DFT results

Q: What does DD-r2SCAN give for Se on O's site in monoclinic HfO2 in P21/c (on the O site with 3 Hf neighbours at a mean 2.08 Å, net spin 0 μB at charge 0 and 1 μB at charge -1) (remark: the host also self-traps holes; such values missed their lab check)?
A: The vertical luminescence energy for valence-band hole capture, initial defect charge -1 is 5.02 eV.